Calculated properties

Within r²SCAN, rock salt NpTe is found to have a formation enthalpy of -1.33 eV atom⁻¹. Ba₂H₃PO₃(HPO₃)₂ (P1) was studied in r²SCAN, where its formation enthalpy equals -2.07 eV atom⁻¹. Tl₃SnCl₅ (C2/m) was studied in r²SCAN+rVV10, where its formation enthalpy equals -1.19 eV atom⁻¹. Within r²SCAN+D4, Si₂I₅ (P-1) is found to have a formation enthalpy of -0.37 eV atom⁻¹.